{"formula": "Te-substituted 4H-SiC (P63mc, 6.25% of Si atoms replaced, dopant density 3.0×10²¹ cm⁻³)", "case": "periodic array of neutral dopants, site beside 4 C (quasi-cubic), at the undoped r2SCAN lattice, site symmetry m, no spin-orbit coupling", "xc": "HSE06 on r²SCAN geometries", "remark": "not checked against measurements; its carriers are neither clearly free nor bound", "dopant-induced energy shift of the lowest-lying state split from the valence-band edge [eV]": -0.209, "VBM spectral weight (lowest split component) [%]": 13, "doping-induced shift of the second-lowest sublevel of the split valence band edge [eV]": -0.121, "spectral weight (SW) of the second lowest of the levels split from the top of the valence band [%]": 78}
{"formula": "3C-SiC:Zn (F-43m, 1.56% of C sites, [Zn] = 7.6×10²⁰ cm⁻³)", "case": "periodic array of neutral dopants, at the undoped r2SCAN lattice, no spin-orbit coupling", "xc": "LAK on r²SCAN geometries", "remark": "not checked against measurements", "doping-induced shift of the lowest level of the split valence band edge (majority spin) [eV]": -0.109, "spectral weight carried by the lowest level split from the top of the valence band, for majority spin [%]": 87, "shift due to doping of the second-lowest majority-spin level arising from the splitting of the valence band maximum (VBM) [eV]": 1.464, "spectral weight of the next-to-lowest majority-spin level formed by the splitting of the top of the valence band [%]": 10}
{"formula": "P-4m2 phase of Si3Ge with aluminum substituted for 0.521% of its silicon atoms (1.9×10²⁰ dopants per cm³)", "case": "ordered alloy, periodic array of neutral dopants, site beside 2 Si and 2 Ge, at the undoped r2SCAN lattice, site symmetry mm2, no spin-orbit coupling", "xc": "LAK on r²SCAN geometries", "remark": "not checked against measurements; another form is close in energy, and other methods may prefer it", "dopant-induced energy shift of the lowest-lying state split from the valence-band edge [eV]": -0.233, "VBM spectral weight (lowest split component) [%]": 8, "doping-induced shift of the second-lowest sublevel of the split valence band edge [eV]": 0.049, "spectral weight (SW) of the second lowest of the levels split from the top of the valence band [%]": 91}
{"formula": "MgZnO2 (Pmc21) with Nb on 3.12% of the Zn sites (6.6×10²⁰ cm⁻³)", "case": "ordered alloy, periodic array of neutral dopants, at the undoped r2SCAN lattice, no spin-orbit coupling", "xc": "TASK on r²SCAN geometries", "remark": "not checked against measurements", "doping-induced shift of the lowest level of the split valence band edge (majority spin) [eV]": -0.078, "spectral weight carried by the lowest level split from the top of the valence band, for majority spin [%]": 34, "shift due to doping of the second-lowest majority-spin level arising from the splitting of the valence band maximum (VBM) [eV]": 0.035, "spectral weight of the next-to-lowest majority-spin level formed by the splitting of the top of the valence band [%]": 56}
{"formula": "Se-substituted cubic BN (F-43m) ([Se] = 5.3×10²¹ cm⁻³, 6.25% of N sites)", "case": "periodic array of neutral dopants, at the undoped r2SCAN lattice, no spin-orbit coupling", "xc": "LAK on r²SCAN geometries", "remark": "not checked against measurements", "dopant-induced energy shift of the lowest-lying state split from the valence-band edge [eV]": -1.388, "VBM spectral weight (lowest split component) [%]": 14, "doping-induced shift of the second-lowest sublevel of the split valence band edge [eV]": 0.333, "spectral weight (SW) of the second lowest of the levels split from the top of the valence band [%]": 83}
{"formula": "diamond (Fd-3m) with Bi on 0.781% of the C sites (1.4×10²¹ cm⁻³)", "case": "periodic array of neutral dopants, at the undoped r2SCAN lattice, no spin-orbit coupling", "xc": "TASK on r²SCAN geometries", "remark": "not checked against measurements; its carriers are neither clearly free nor bound", "dopant-induced energy shift of the lowest-lying state split from the valence-band edge [eV]": -0.924, "VBM spectral weight (lowest split component) [%]": 15, "doping-induced shift of the second-lowest sublevel of the split valence band edge [eV]": 0.188, "spectral weight (SW) of the second lowest of the levels split from the top of the valence band [%]": 81}
{"formula": "Zn2SnO4 (P4122) with Si on 12.5% of the Zn sites (3.1×10²¹ cm⁻³)", "case": "periodic array of neutral dopants, site beside 4 O, at the undoped r2SCAN lattice, site symmetry 1, no spin-orbit coupling", "xc": "r²SCAN", "remark": "not checked against measurements; the host is distorted throughout the cell", "dopant-induced energy shift of the lowest-lying state split from the valence-band edge [eV]": -0.487, "VBM spectral weight (lowest split component) [%]": 12, "doping-induced shift of the second-lowest sublevel of the split valence band edge [eV]": 0.004, "spectral weight (SW) of the second lowest of the levels split from the top of the valence band [%]": 17, "doping-induced shift of the third-lowest level into which the valence band edge splits [eV]": 0.131, "spectral weight of the third-lowest split valence-band-edge level [%]": 29}
{"formula": "β-Ga2O3:Pb (C2/m) with [Pb] = 1.6×10²¹ cm⁻³ (4.17% of the Ga sites)", "case": "periodic array of neutral dopants, site beside 6 O, at the undoped r2SCAN lattice, site symmetry m, no spin-orbit coupling", "xc": "LAK on r²SCAN geometries", "remark": "not checked against measurements; another form is close in energy, and other methods may prefer it", "doping-induced valence-band-edge shift ΔE_v for the lowest split component (minority spin) [eV]": -0.047, "spectral weight of the lowest minority-spin level formed by the splitting of the top of the valence band [%]": 13, "shift of the second-lowest minority-spin VBM-derived level upon doping [eV]": 0.024, "host VBM character of the second-lowest VBM-derived minority-spin level [%]": 74}
{"formula": "3C-SiC (F-43m) with Be on 1.56% of the Si sites (7.6×10²⁰ cm⁻³)", "case": "periodic array of neutral dopants, at the undoped r2SCAN lattice, site symmetry 3m, no spin-orbit coupling", "xc": "r²SCAN", "remark": "not checked against measurements; another form is close in energy, and other methods may prefer it", "doping-induced valence-band-edge shift ΔE_v for the lowest split component (minority spin) [eV]": -0.261, "spectral weight of the lowest minority-spin level formed by the splitting of the top of the valence band [%]": 15, "shift of the second-lowest minority-spin VBM-derived level upon doping [eV]": -0.082, "host VBM character of the second-lowest VBM-derived minority-spin level [%]": 28, "shift on doping of the third-lowest level into which the valence band edge splits, minority spin [eV]": 0.146, "relative spectral weight of the third-lowest level of the split VB edge, minority spin [%]": 51}
{"formula": "F-doped GaN (P63mc, 6.25% of N sites substituted, 2.7×10²¹ cm⁻³)", "case": "periodic array of neutral dopants, at the undoped r2SCAN lattice, site symmetry m, no spin-orbit coupling", "xc": "LAK on r²SCAN geometries", "remark": "not checked against measurements; another form is close in energy, and other methods may prefer it", "dopant-induced energy shift of the lowest-lying state split from the valence-band edge [eV]": -0.158, "VBM spectral weight (lowest split component) [%]": 37, "doping-induced shift of the second-lowest sublevel of the split valence band edge [eV]": -0.106, "spectral weight (SW) of the second lowest of the levels split from the top of the valence band [%]": 43}
{"formula": "BP (F-43m) with Cd on 1.56% of the B sites (6.7×10²⁰ cm⁻³)", "case": "periodic array of neutral dopants, at the undoped r2SCAN lattice, no spin-orbit coupling", "xc": "HSE06 on r²SCAN geometries", "remark": "not checked against measurements; its carriers are neither clearly free nor bound; the valence band edge is ill-defined", "dopant-induced energy shift of the lowest-lying state split from the valence-band edge [eV]": -0.345, "VBM spectral weight (lowest split component) [%]": 51, "doping-induced shift of the second-lowest sublevel of the split valence band edge [eV]": 0.467, "spectral weight (SW) of the second lowest of the levels split from the top of the valence band [%]": 46}
{"formula": "wurtzite CdSe, space group P6₃mc (No. 186), doped with Br at 1.39% of the Se sites (2.4×10^20 cm^-3)", "case": "periodic array of neutral dopants, at the undoped r2SCAN+rVV10 lattice, no spin-orbit coupling", "xc": "TASK on r²SCAN geometries", "remark": "not checked against measurements", "dopant-induced energy shift of the lowest-lying state split from the valence-band edge [eV]": -0.258, "VBM spectral weight (lowest split component) [%]": 7, "doping-induced shift of the second-lowest sublevel of the split valence band edge [eV]": -0.002, "spectral weight (SW) of the second lowest of the levels split from the top of the valence band [%]": 91}
{"formula": "Ta-doped 2H-MoTe2 (P63/mmc, 12.5% of Mo sites substituted, 1.6×10²¹ cm⁻³)", "case": "bulk layered crystal, periodic array of neutral dopants, at the undoped r2SCAN+rVV10 lattice, no spin-orbit coupling", "xc": "HSE06 on r²SCAN+rVV10 geometries", "remark": "not checked against measurements", "doping-induced valence-band-edge shift ΔE_v for the lowest split component (minority spin) [eV]": -0.674, "spectral weight of the lowest minority-spin level formed by the splitting of the top of the valence band [%]": 7, "shift of the second-lowest minority-spin VBM-derived level upon doping [eV]": 0.228, "host VBM character of the second-lowest VBM-derived minority-spin level [%]": 90}
{"formula": "Al-doped diamond (Fd-3m) with [Al] = 5.5×10²¹ cm⁻³ (3.12 at.% on C sites)", "case": "periodic array of neutral dopants, at the undoped r2SCAN lattice, no spin-orbit coupling", "xc": "LAK on r²SCAN geometries", "remark": "not checked against measurements; its carriers are neither clearly free nor bound; the valence band edge is ill-defined", "dopant-induced energy shift of the lowest-lying state split from the valence-band edge [eV]": -1.490, "VBM spectral weight (lowest split component) [%]": 27, "doping-induced shift of the second-lowest sublevel of the split valence band edge [eV]": 0.886, "spectral weight (SW) of the second lowest of the levels split from the top of the valence band [%]": 67}
{"formula": "SiGe (F-43m) with Mn replacing 3.12% of the Si atoms (7.3×10²⁰ cm⁻³)", "case": "ordered alloy, periodic array of neutral dopants, at the undoped r2SCAN lattice, no spin-orbit coupling", "xc": "TASK on r²SCAN geometries", "remark": "not checked against measurements; its carriers are neither clearly free nor bound; the valence band edge is ill-defined", "doping-induced shift of the lowest level of the split valence band edge (majority spin) [eV]": -0.498, "spectral weight carried by the lowest level split from the top of the valence band, for majority spin [%]": 39, "shift due to doping of the second-lowest majority-spin level arising from the splitting of the valence band maximum (VBM) [eV]": 0.548, "spectral weight of the next-to-lowest majority-spin level formed by the splitting of the top of the valence band [%]": 58}
{"formula": "2H-WSe2 (P63/mmc) with a substitutional Sn_W density of 6.7×10²⁰ cm⁻³ (4.17% of the W sublattice)", "case": "bulk layered crystal, periodic array of neutral dopants, at the undoped r2SCAN+rVV10 lattice, site symmetry -6m2, no spin-orbit coupling", "xc": "r²SCAN on r²SCAN+rVV10 geometries", "remark": "not checked against measurements; another form is close in energy, and other methods may prefer it", "doping-induced valence-band-edge shift ΔE_v for the lowest split component (minority spin) [eV]": -0.261, "spectral weight of the lowest minority-spin level formed by the splitting of the top of the valence band [%]": 35, "shift of the second-lowest minority-spin VBM-derived level upon doping [eV]": -0.014, "host VBM character of the second-lowest VBM-derived minority-spin level [%]": 52}
{"formula": "Bi-doped ZnO (P63mc, 6.25% of Zn sites substituted, 2.6×10²¹ cm⁻³)", "case": "periodic array of neutral dopants, at the undoped r2SCAN lattice, no spin-orbit coupling", "xc": "LAK on r²SCAN geometries", "remark": "not checked against measurements", "dopant-induced energy shift of the lowest-lying state split from the valence-band edge [eV]": -0.576, "VBM spectral weight (lowest split component) [%]": 11, "doping-induced shift of the second-lowest sublevel of the split valence band edge [eV]": 0.055, "spectral weight (SW) of the second lowest of the levels split from the top of the valence band [%]": 75}
{"formula": "MgZnO2 (Pmc2₁) with 6.25% F substitution for O (2.6×10²¹ cm⁻³)", "case": "ordered alloy, periodic array of neutral dopants, site beside 2 Mg and 2 Zn, at the undoped r2SCAN lattice, site symmetry m, no spin-orbit coupling", "xc": "HSE06 on r²SCAN geometries", "remark": "not checked against measurements; another form is close in energy, and other methods may prefer it", "dopant-induced energy shift of the lowest-lying state split from the valence-band edge [eV]": -0.497, "VBM spectral weight (lowest split component) [%]": 10, "doping-induced shift of the second-lowest sublevel of the split valence band edge [eV]": -0.080, "spectral weight (SW) of the second lowest of the levels split from the top of the valence band [%]": 76}
{"formula": "Si (Fd-3m) with Be on 3.12% of the Si sites (1.5×10²¹ cm⁻³)", "case": "periodic array of neutral dopants, at the undoped r2SCAN lattice, no spin-orbit coupling", "xc": "LAK on r²SCAN geometries", "remark": "not checked against measurements", "dopant-induced energy shift of the lowest-lying state split from the valence-band edge [eV]": -0.784, "VBM spectral weight (lowest split component) [%]": 9, "doping-induced shift of the second-lowest sublevel of the split valence band edge [eV]": 0.349, "spectral weight (SW) of the second lowest of the levels split from the top of the valence band [%]": 90}
{"formula": "diamond (Fd-3m) with Te on 1.56% of the C sites (2.8×10²¹ cm⁻³)", "case": "periodic array of neutral dopants, at the undoped r2SCAN lattice, site symmetry 3m, no spin-orbit coupling", "xc": "HSE06 on r²SCAN geometries", "remark": "not checked against measurements; another form is close in energy, and other methods may prefer it", "dopant-induced energy shift of the lowest-lying state split from the valence-band edge [eV]": 0.083, "VBM spectral weight (lowest split component) [%]": 59, "doping-induced shift of the second-lowest sublevel of the split valence band edge [eV]": 0.144, "spectral weight (SW) of the second lowest of the levels split from the top of the valence band [%]": 30}
{"formula": "cubic SrTiO3 (Pm-3m) with H on 2.08% of the O sites (1.0×10²¹ cm⁻³)", "case": "periodic array of neutral dopants, at the undoped r2SCAN lattice, no spin-orbit coupling", "xc": "r²SCAN", "remark": "not checked against measurements", "dopant-induced energy shift of the lowest-lying state split from the valence-band edge [eV]": -0.247, "VBM spectral weight (lowest split component) [%]": 15, "doping-induced shift of the second-lowest sublevel of the split valence band edge [eV]": -0.056, "spectral weight (SW) of the second lowest of the levels split from the top of the valence band [%]": 46, "doping-induced shift of the third-lowest level into which the valence band edge splits [eV]": -0.001, "spectral weight of the third-lowest split valence-band-edge level [%]": 33}
{"formula": "Be-substituted 4H-SiC (P63mc, 2.78% of C atoms replaced, dopant density 1.3×10²¹ cm⁻³)", "case": "periodic array of neutral dopants, site beside 4 Si (quasi-cubic), at the undoped r2SCAN lattice, site symmetry 3m, no spin-orbit coupling", "xc": "HSE06 on r²SCAN geometries", "remark": "not checked against measurements; another form is close in energy, and other methods may prefer it; the valence band edge is ill-defined", "doping-induced shift of the lowest level of the split valence band edge (majority spin) [eV]": -0.193, "spectral weight carried by the lowest level split from the top of the valence band, for majority spin [%]": 74, "shift due to doping of the second-lowest majority-spin level arising from the splitting of the valence band maximum (VBM) [eV]": 1.100, "spectral weight of the next-to-lowest majority-spin level formed by the splitting of the top of the valence band [%]": 23}
{"formula": "heavily doped InGaZnO4 (R3m) in which 1.4×10²¹ arsenic atoms per cm³ replace 11.1% of the zinc atoms", "case": "crystal with Ga and Zn in separate layers, periodic array of neutral dopants, at the undoped r2SCAN lattice, site symmetry 1, no spin-orbit coupling", "xc": "HSE06 on r²SCAN geometries", "remark": "not checked against measurements; another form is close in energy, and other methods may prefer it; the valence band edge is ill-defined", "dopant-induced energy shift of the lowest-lying state split from the valence-band edge [eV]": -0.226, "VBM spectral weight (lowest split component) [%]": 13, "doping-induced shift of the second-lowest sublevel of the split valence band edge [eV]": -0.031, "spectral weight (SW) of the second lowest of the levels split from the top of the valence band [%]": 29, "doping-induced shift of the third-lowest level into which the valence band edge splits [eV]": 0.116, "spectral weight of the third-lowest split valence-band-edge level [%]": 19}
{"formula": "2H-MoS2 (P63/mmc) with a substitutional Zr_Mo density of 7.7×10²⁰ cm⁻³ (4.17% of the Mo sublattice)", "case": "bulk layered crystal, periodic array of neutral dopants, at the undoped r2SCAN+rVV10 lattice, no spin-orbit coupling", "xc": "HSE06 on r²SCAN+rVV10 geometries", "remark": "not checked against measurements; the valence band edge is ill-defined", "dopant-induced energy shift of the lowest-lying state split from the valence-band edge [eV]": -0.643, "VBM spectral weight (lowest split component) [%]": 16, "doping-induced shift of the second-lowest sublevel of the split valence band edge [eV]": 0.258, "spectral weight (SW) of the second lowest of the levels split from the top of the valence band [%]": 81}